DFT results

According to r²SCAN, SrMgFe2 (space group Cmcm) (remark: the magnetic order is undecided) has a maximum magnetic moment on an individual atom of 3.11 μB, a saturation magnetic polarisation J<sub>s</sub> of 0.00 T, an absolute spin polarisation at the Fermi level of 0.00 % and a ferromagnetic stabilization energy relative to the lowest competing magnetic order of 0.0 meV per magnetic atom. At the r2SCAN+U level, Ir<sub>2</sub>CoNiO<sub>6</sub> (space group Pmn2<sub>1</sub>) shows a maximum magnetic moment on an individual atom of 2.61 μB and a ferromagnetic stabilization energy relative to the lowest competing magnetic order of -72 meV per magnetic atom. According to r²SCAN, RuReO4 (space group Pnc2) has a maximum magnetic moment on an individual atom of 0.31 μB, a saturation magnetic polarisation J<sub>s</sub> of 0.00 T, an absolute spin polarisation at the Fermi level of 0.00 % and a ferromagnetic stabilization energy relative to the lowest competing magnetic order of -23 meV per magnetic atom. According to r²SCAN, Mn<sub>2</sub>V<sub>2</sub>C<sub>3</sub> (space group R-3m) has a maximum magnetic moment on an individual atom of 2.16 μB, a saturation magnetic polarisation J<sub>s</sub> of 0.00 T, an absolute spin polarisation at the Fermi level of 0.00 % and a ferromagnetic stabilization energy relative to the lowest competing magnetic order of -30 meV per magnetic atom. According to r²SCAN, GaCu<sub>3</sub>Mn<sub>6</sub> (space group C2) has a maximum magnetic moment on an individual atom of 3.86 μB, a saturation magnetic polarisation J<sub>s</sub> of 0.32 T, an absolute spin polarisation at the Fermi level of 15 % and a ferromagnetic stabilization energy relative to the lowest competing magnetic order of -85 meV per magnetic atom. At the r²SCAN level, RuTi<sub>2</sub>O (space group Cmcm) (remark: the magnetic order is undecided) shows a maximum magnetic moment on an individual atom of 0.23 μB, a saturation magnetic polarisation J<sub>s</sub> of 0.00 T, an absolute spin polarisation at the Fermi level of 0.00 % and a ferromagnetic stabilization energy relative to the lowest competing magnetic order of -1.8 meV per magnetic atom. According to r2SCAN+U, SrBiMnFeO6 (space group R3) has a maximum magnetic moment on an individual atom of 3.93 μB, a saturation magnetic polarisation J<sub>s</sub> of 0.80 T and a ferromagnetic stabilization energy relative to the lowest competing magnetic order of 7 meV per magnetic atom. At the r²SCAN level, Fe<sub>5</sub>Mn (space group P6/mmm) shows a maximum magnetic moment on an individual atom of 4.05 μB, a saturation magnetic polarisation J<sub>s</sub> of 2.49 T, an absolute spin polarisation at the Fermi level of 74 % and a ferromagnetic stabilization energy relative to the lowest competing magnetic order of 27 meV per magnetic atom. According to r²SCAN, Ag2PtZrO5 (space group P4/mcc) has a maximum magnetic moment on an individual atom of 0.55 μB, a saturation magnetic polarisation J<sub>s</sub> of 0.19 T, an absolute spin polarisation at the Fermi level of 100 % and a ferromagnetic stabilization energy relative to the lowest competing magnetic order of 19 meV per magnetic atom. According to r2SCAN+rVV10, CoZnAg<sub>2</sub>S<sub>3</sub> (space group Cc) has a maximum magnetic moment on an individual atom of 2.24 μB, a saturation magnetic polarisation J<sub>s</sub> of 0.00 T and a ferromagnetic stabilization energy relative to the lowest competing magnetic order of -39 meV per magnetic atom. According to r2SCAN+rVV10, Rh5As2 (space group P4/nmm) (remark: the magnetic order is undecided) has a maximum magnetic moment on an individual atom of 0.81 μB, a saturation magnetic polarisation J<sub>s</sub> of 0.00 T, an absolute spin polarisation at the Fermi level of 0.00 % and a ferromagnetic stabilization energy relative to the lowest competing magnetic order of -1 meV per magnetic atom. According to r2SCAN+U, SrMnWO6 (space group Pmmm) has a maximum magnetic moment on an individual atom of 2.48 μB, a saturation magnetic polarisation J<sub>s</sub> of 0.00 T and a ferromagnetic stabilization energy relative to the lowest competing magnetic order of -78 meV per magnetic atom.